Computed values

compound; case; functional; remark; ΔE of dissociation at 0 K [eV]
gas-phase dissociation CH2OMe⁻ (rearranged) → HCHO + CH3⁻; parent molecule: methoxymethyl radical; ωB97M-V//ωB97X-D3(BJ); not checked against measurements; 2.10
OH elimination from gaseous NiF(OH)⁺ yielding NiF⁺; -; ωB97M-V//ωB97X-D3(BJ); not checked against measurements; 2.20
gas-phase dissociation InH2(iPr)⁻ → InH(iPr) + H⁻; -; ωB97M-V//ωB97X-D3(BJ); not checked against measurements; 2.73
the gas-phase dissociation SbCl2(OMe)⁻ → SbCl(OMe) + Cl⁻; -; ωB97M-V//ωB97X-D3(BJ); not checked against measurements; 1.44
gas-phase dissociation SiMe2(iBu)⁺ → SiMe2 + iBu⁺ (rearranged); -; ωB97M-V//ωB97X-D3(BJ); not checked against measurements; 3.02
gas-phase fragmentation of the CF2I2⁻ anion to F⁻ and neutral CFI2; -; ωB97M-V//ωB97X-D3(BJ); not checked against measurements; 3.12
gas-phase Cl-loss channel [TiClI]⁺ → [TiI]⁺ + Cl; -; ωB97M-V//ωB97X-D3(BJ); not checked against measurements; 3.75
gas-phase dissociation SiCl2(OiPr)⁻ → SiCl(OiPr)⁻ + Cl; -; ωB97M-V//ωB97X-D3(BJ); not checked against measurements; 4.94
the gas-phase dissociation C2F2⁻ → CF⁻ + CF; parent molecule: difluoroacetylene; ωB97M-V//ωB97X-D3(BJ); not checked against measurements; 4.97
the gas-phase dissociation AlMe(SMe)⁻ → AlMe + SMe⁻; -; ωB97M-V//ωB97X-D3(BJ); not checked against measurements; 1.85
gas-phase cleavage of RuI(CO)2⁺ into RuI(CO) and CO with charge retention on CO; -; ωB97M-V//ωB97X-D3(BJ); "not checked against measurements; a ground state's spin is unsure"; 7.83
the gas-phase dissociation IrOI⁺ → IrO + I⁺; -; ωB97M-V//ωB97X-D3(BJ); "not checked against measurements; includes a large, rough spin-orbit shift; a ground state's spin is unsure; spin-contaminated"; 3.60
the gas-phase dissociation SiH2(PMe3)⁺ → SiH(PMe3)⁺ + H; -; ωB97M-V//ωB97X-D3(BJ); not checked against measurements; 2.68
gas-phase release of a singly charged fluorine cation from RhF(NH2)⁺ to form Rh(NH2); -; ωB97M-V//ωB97X-D3(BJ); "not checked against measurements; a ground state's spin is unsure"; 12.45
gas-phase dissociation Hf(NMe2)2(NEtMe)⁺ → Hf(NMe2)(NEtMe)⁺ (rearranged) + NMe2; -; ωB97M-V//ωB97X-D3(BJ); not checked against measurements; 4.11
gas-phase fragmentation of the PtBr2⁻ anion to PtBr⁻ and atomic bromine; -; ωB97M-V//ωB97X-D3(BJ); not checked against measurements; 4.39
gas-phase dissociation EtC≡CEt⁺ → CH3CH2CC + C2H5⁺; parent molecule: 3-hexyne; ωB97M-V//ωB97X-D3(BJ); not checked against measurements; 4.44
gas-phase dissociation RuCpMe(CO)2⁺ → RuMe(CO)2 + Cp⁺; -; ωB97M-V//ωB97X-D3(BJ); not checked against measurements; 4.81
gas-phase dissociation 2-C5F8⁻ → CF3CF2CCCF2⁻ + F; parent molecule: octafluoro-2-pentyne; ωB97M-V//ωB97X-D3(BJ); not checked against measurements; 3.57
gas-phase dissociation Hf(EtCp)(NMe2)3⁺ → Hf(EtCp)(NMe2)2 + NMe2⁺; -; ωB97M-V//ωB97X-D3(BJ); "not checked against measurements; a ground state's spin is unsure; the ion is taken intact, though it has a lower isomer"; 6.05
gas-phase dissociation LaCl2(OiPr)⁺ → LaCl2⁺ + OiPr; -; ωB97M-V//ωB97X-D3(BJ); not checked against measurements; 1.87
the gas-phase dissociation SeO2(OH)2⁺ → SeO(OH)2 + O⁺; -; ωB97M-V//ωB97X-D3(BJ); not checked against measurements; 4.88
gas-phase dissociation CF3CHFCF3⁻ (much stretched) → i-C3F7 + H⁻; parent molecule: 1,1,1,2,3,3,3-heptafluoropropane; ωB97M-V//ωB97X-D3(BJ); not checked against measurements; 3.71
the gas-phase dissociation InH2(tBu)⁻ → InH(tBu) + H⁻; -; ωB97M-V//ωB97X-D3(BJ); not checked against measurements; 2.79